Calculated properties

At the r2SCAN+U level, rhombohedral CaCoF6 (No. 148) shows a G-modulus of 18 GPa and an elastic modulus (E) of 43 GPa.
According to r2SCAN+rVV10, tetragonal Ni6AlTe2 (No. 107) has a G-modulus of 56 GPa and an elastic modulus (E) of 148 GPa.